Calculated properties

We ran HSE on Cd2PbP2 (P-3m1) and found that its computed bandgap is 0.4 eV.